Simulation summary

hexagonal La2O3 in P-3m1, Fe on La's site, charge +3, spin 2, about C1 symmetry, nucleus: O with 1 Fe at 1.71 Å and 3 La at 2.47 to 2.50 Å, 1.71 Å from the atom with the most spin | PBEsol on HSE06 geometries (remark: this charge is never the stable one; a lower, rearranged state exists; not a gapped ground state in this method) | isotropic ¹⁷O hyperfine coupling a -3.08 MHz | axial ¹⁷O hyperfine coupling b (A∥ = a + 2b) 4.65 MHz | quadrupole coupling eQVzz/h of ¹⁷O -6.97 MHz | net spin on the atom (in its Voronoi cell) 0.117 electrons
the reaction Al(CH3)2Cl* → Al(CH3)Cl* + CH3* on Al-terminated RuAl(100) precovered with 2.5 Me-amd per nm², 1.61 nm² cell, Me-amd: N,N'-dimethylacetamidinate | rev-vdW-DF2 (remark: the layer rearranges into a higher form than its reference, and a lower one may exist) | Al-C distance in the transition state (breaking bond) 3.57 Å | magnitude of the transition state's imaginary frequency (rigid slab) 192 cm-1 | net Bader charge on the adsorbate in the transition state -0.54 e | zero-point correction to the forward barrier -0.04 eV
gas-phase dissociative electron attachment e⁻ + InCpCl2 → InCpCl + Cl⁻ | CCSD(T)//ωB97X-D3(BJ) (remark: not checked against measurements) | thermochemical threshold energy at 0 K 0.13 eV
amorphous Ga2O3, H on metal at an O vacancy holding two H (charge +2) | LAK on r²SCAN geometries (remark: such values missed their lab check, which had only other elements; a learned potential made the glass) | size of the quadrupole coupling C_Q of ²H (mean over 8 sites) 0.075 MHz | size of the quadrupole coupling C_Q of ²H (lowest of 8 sites) 0.060 MHz | size of the quadrupole coupling C_Q of ²H (highest of 8 sites) 0.101 MHz | scatter (1σ) of the size of the quadrupole coupling C_Q of ²H (over 8 sites) 0.015 MHz